Calculated properties

## GeSbTe3 (space group P21/m, No. 11), 1 GPa
r²SCAN+rVV10 results
remark: doubtful
density of states within about 0.2 eV of the Fermi level: 0.524 states/eV per atom